First-principles data

Pca2₁ ZrO2 with 6.25% Gd on cation sites, compensated by vacancies on 1.56% of O sites, ε_biax = +2%, (001) film, one Zr30Gd2O63 SQS, monodomain, axes: 1 long, 3 along P (P = 0 in fluorite); r²SCAN+rVV10 (remark: not checked against measurements); elastic stiffness coefficient c11 (Voigt notation): 259 GPa; elastic stiffness coefficient c22 (Voigt notation): 348 GPa; elastic stiffness coefficient c33 (Voigt notation): 345 GPa; elastic stiffness coefficient c23 (Voigt notation): 112 GPa; elastic stiffness coefficient c13 (Voigt notation): 83 GPa; elastic stiffness coefficient c12 (Voigt notation): 82 GPa
(0001) face of low quartz (α-SiO2), terminated by geminal silanols at 9.7 per nm², N atom (in C11H25HfN3; bonded to H, 2 C and Hf; donating an H bond to O; N-C 1.47 to 1.48 Å, N-Hf 2.39 Å) of reacted HfCp(NMe2)3 (turned into C11H25HfN3 (with H2 from the slab, on O)), adsorbate coverage of 0.70 per nm²; HSE06 ΔSCF on r²SCAN+rVV10 geometries (remark: not checked against measurements; other products may be lower); N 1s binding energy shift vs. N bound to 2 C and Hf in HfCp(NMe2)3 vapor: 3.29 eV
pristine C54 TiSi2(001), surface Ti atom (bonded to H and 8 Si, and to Si of the adsorbate; 0.1 Å above the adsorbate-free surface's top heavy atom) beside intact adsorbed SiH2Cl2, adsorbate coverage of 0.64 per nm²; r²SCAN ΔSCF on r²SCAN+rVV10 geometries (remark: its lab check passed, but had no case like this; the thin slab distorts; the surface is metastable, as it has a lower form; its calibration, in a metal, may not carry over; at best metastable, as a reacted form is lower); Ti 2p3/2 BE (vs. EF, one-point calibration to experiment): 453.91 eV
surface reaction NbI5(ads) + SiI3(ads) → NbI4(ads) + SiI4(ads) on Si-terminated NbSi2(10-12); RPBE//rev-vdW-DF2 (remark: close to its periodic image, so may depend on the cell's size; further bonds break past the saddle); Ea relative to separately adsorbed reactants: 0.88 eV
gaseous InCl2(OH2), name: aquadichloroindium; r²SCAN-D4//ωB97X-D3(BJ) (remark: not checked against measurements); vertical ionization energy: 8.63 eV; adiabatic ionization energy: 7.38 eV; vertical electron affinity: 2.15 eV; EA (adiabatic): 3.07 eV; E(neutral) − E(anion) at the anion's equilibrium geometry: 3.78 eV
amorphous SiOCN containing 11 atomic percent hydrogen (modeled as Si40O40N18C10H14), one triplet O2 molecule; transition-state theory on r²SCAN on r²SCAN+rVV10 geometries (remark: not checked against measurements; the glass is a bond-switching model; the search can miss sites where the gas takes an electron or reacts; uncertain by an order of magnitude or more; a real film may be far more permeable; in some cells the barrier is only a lower bound for its path); log₁₀[P/(mol m⁻¹ s⁻¹ Pa⁻¹)] for the dilute gas at 25 °C, 5-cell median: -27.9; log₁₀[P/(mol m⁻¹ s⁻¹ Pa⁻¹)] for the dilute gas at 200 °C, 5-cell median: -23.0; log₁₀[P/(mol m⁻¹ s⁻¹ Pa⁻¹)] for the dilute gas at 400 °C, 5-cell median: -20.5
the gas-phase dissociation BMe3(PH3)⁺ → BMe2(PH3)⁺ + CH3; ωB97M-V//ωB97X-D3(BJ) (remark: not checked against measurements); dissociation energy (T = 0 K): 0.35 eV
H diffusion into the Pd(100) surface, from the most stable adsorbed state of H to its most stable absorbed state at depth ≤ 2.15 Å, at 1.6 atoms/nm²; RPBE on rescaled rev-vdW-DF2 geometries; overall energy barrier without zero-point correction: 0.31 eV
unsupported (101) slab of rutile SnO2 (space group P42/mnm) containing 6 cation layers, 1 × (O → 2 F) per face per cell, cell area 27 Å²; r²SCAN+rVV10 (remark: not checked against measurements; the k-mesh can miss a band edge); E_vac − E_CBM(bulk) averaged over both faces: 7.33 eV
the reaction NCCN* → CCN* + N* on Ir(211); harmonic transition-state theory on RPBE//rev-vdW-DF2; log₁₀ of the forward rate constant kf (s⁻¹) at 200 °C: 8.1; log₁₀ of the forward rate constant kf (s⁻¹) at 300 °C: 9.0; log₁₀ of the forward rate constant kf (s⁻¹) at 400 °C: 9.6; log10 of the site-normalized backward rate constant in s⁻¹ at unit coverages, 300 °C: 2.3
sliding vdW homobilayer of GaSe (0° twist, initial stacking AbbA BccB, final stacking AbbA CaaC), stacking sequence read from the bottom up, capital letters denote anions; rev-vdW-DF2 (remark: not checked against measurements; sensitive to the choice of valence shells); binding energy between the layers: 15.57 meV/Å²; potential energy barrier for sliding one layer over the other: 14.39 meV per unit cell; area-normalised energy barrier to interlayer sliding: 1.161 meV/Å²; peak interlayer shear stress τ_max: 267 MPa
hydrogen-occupied oxygen vacancy (one H) in a-In-Sn-Zn-O, metal atomic ratio In:Sn:Zn = 3:1:2, charge state -1, H bonded to Zn (1.69 Å) and In (1.91 Å), closest O 2.44 Å away from H; DFT-r2SCAN (remark: a learned potential made the glass; this method's wavenumbers just missed their lab check); top harmonic frequency among the H vibrations: 1418 cm⁻¹; net charge on H by Bader partitioning: -0.47 e
dititanium nitride (Ti2N) [P42/mnm, tetragonal], migration of the Li interstitial; DFT-r2SCAN (remark: not checked against measurements; too small to resolve in some methods); migration energy along [001]: 0.02 eV; migration energy for three-dimensional diffusion: 1.08 eV
ferroelectric orthorhombic hafnium oxide, defect pair of C substituting for O and a vacant O site, charge -1, spin 1/2, on the O site with 3 Hf at a mean 2.10 Å and the O site with 4 Hf at a mean 2.18 Å, about C1 symmetry, nucleus: Hf with 6 O at 2.09 to 2.21 Å, with the most spin; DFT-HSE06 (remark: this charge is never the stable one; the electron may be partly the host's own); site spin magnetisation (Voronoi-cell integration): 0.323 electrons; s contribution to the site's PAW-sphere spin magnetisation: 0.008 electrons; net p-electron spin within the atom's projector augmented-wave sphere: 0.010 electrons; integrated d spin density inside the atomic PAW sphere: 0.111 electrons
diamond cubic Si [Fd-3m], Sc on Si's site, in its lowest form at each charge; DFT-HSE06; lowest principal value of the elastic dipole tensor for q = +1, EF = E_VBM (positive = expansive): -10.3 eV; P2 (principal elastic dipole components ordered P1 ≤ P2 ≤ P3, positive = expansive), q = +1, EF = E_VBM: 9.5 eV; largest principal value of the elastic dipole tensor in charge state +1 with the Fermi level at the VBM (positive for lattice expansion): 9.5 eV
N2O adsorbed on TiN(111), with a full layer of O in the places of the next N, and H on one O in three, coverage 1.08 per nm², intact; r²SCAN+rVV10 (remark: an idealized termination; at best metastable, as a reacted form is lower in r2SCAN+rVV10); shortest donor-H-to-acceptor distance in O-H···O hydrogen bonds from the surface: 2.12 Å; largest N-N bond length change upon adsorption: -0.003 Å; largest Δr(N–O) upon adsorption: -0.001 Å